DFT results

Calculations on those unreacted Si-H bonds that were held in place (7 per cell) around the step AsH3(g) → AsH2* + H* (at two bonded surface atoms (bare Ge and bare Ge)) on Si(110) slab with H atoms on the remaining surface sites (slab model with a cell area of 1.3 nm²) with finite-field PBEsol (remark: not checked against measurements; each bond is taken as a local mode) yield a pre-reaction IR intensity summed over their stretching modes, with the field perpendicular to the surface of 48 km/mol.
With finite-field PBEsol, we obtain for those unreacted O-H bonds that were held in place (3 per cell) around the step O-H* + SiMe3(NMe2) → O-SiMe3* + HNMe2 on α-cristobalite SiO₂(101) surface with 2.4 trimethylsiloxy and 2.4 OH groups per nm² (slab model with a cell area of 1.6 nm²) (remark: not checked against measurements; one of several forms of this termination; each bond is taken as a local mode) a pre-reaction IR intensity summed over their stretching modes, with the field perpendicular to the surface of 28 km/mol.
With finite-field PBEsol, we obtain for those unreacted O-H bonds that were held in place (4 per cell) around the step O-SiH3* + H2O → O-SiH2(OH)* + H2 (earlier: SiH3(NiPr2) binds at O-H and loses NiPr2 as HNiPr2) on amorphous InGaZnO₄ with 6.9 OH/nm² (slab model with a cell area of 1.2 nm²) (remark: not checked against measurements; one small patch, and a learned potential made the glass; the product may have lower forms; each bond is taken as a local mode) a total IR absorption intensity of these bonds' stretches in the step's product state (E-field along the surface normal) of 79 km/mol.
Calculations on those unreacted Si-H bonds that were held in place (3 per cell) around the step Si-H* + SiMe3(NMe2) → Si-SiMe3* + HNMe2 on H-passivated Si₀.₅Ge₀.₅(100)-2×1 surface with one H atom per dimer atom (slab model with a cell area of 1.2 nm²) with finite-field PBEsol (remark: not checked against measurements; one random arrangement of the alloy; each bond is taken as a local mode) yield a pre-reaction IR intensity summed over their stretching modes, with the field perpendicular to the surface of 38 km/mol.
Calculations on those unreacted N-H bonds that were held in place (16 per cell) around the step N-H* + Hf(NEtMe)4 → N-Hf(NEtMe)3* + HNEtMe on β-Si3N4(0001) with 6.0 NH2 and 6.0 NH per nm² (1.5 nm² cell) with finite-field PBEsol (remark: not checked against measurements; each bond is taken as a local mode) yield a pre-reaction IR intensity summed over their stretching modes, with the field perpendicular to the surface of 191 km/mol.
Calculations on those unreacted Ge-H bonds that were held in place (7 per cell) around the step Ge-H* + Hf(NEtMe)4 → Ge-NEtMe* + HfH(NEtMe)3 on H-passivated Ge(100)-2×1 surface made up of H–Ge–Ge–H dimers (slab model with a cell area of 1.3 nm²) with finite-field PBEsol (remark: not checked against measurements; each bond is taken as a local mode) yield a pre-reaction IR intensity summed over their stretching modes, with the field perpendicular to the surface of 176 km/mol.
Calculations on those unreacted O-H bonds that were held in place (3 per cell) around the step O-H* + Hf(NMe2)4 → O-Hf(NMe2)3* + HNMe2 on MgO(111) covered with bridging OH at 13.1 per square nanometre (slab model with a cell area of 0.9 nm²) with finite-field PBEsol (remark: not checked against measurements; each bond is taken as a local mode) yield a pre-reaction IR intensity summed over their stretching modes, with the field perpendicular to the surface of 7 km/mol.